Calculated properties

Crystal  Symmetry  Case  Theory  Cell volume per atom [Å^3/atom]
tetragonal RuO4  I-42m, tetragonal  external pressure of 1.5 GPa  LDA  12.7